At the rev-vdW-DF2 level, an adlayer of atomic Si on Si-terminated Mo3Si(110) (1.35 nm² cell) (remark: at best metastable in rev-vdW-DF2) shows an eΦ at an adsorbate coverage of 20.7 per nm² of 4.52 eV and an adsorbate Bader charge, averaged over the adlayer, at 20.7 adsorbates/nm² of -0.04 e.
According to r²SCAN, a free-standing (110) slab, 1.82 nm thick, of NiAl (nickel monoaluminide) (Pm-3m) (9-atomic-layer slab, ordered N adsorption on the top side at a coverage of 8.6 × 10¹⁴ atoms/cm²) (remark: this method missed its lab check on elements' work functions; the adsorbed layer is unstable against desorbing as molecules) has a WF (avg. of top and bottom faces) of 5.36 eV.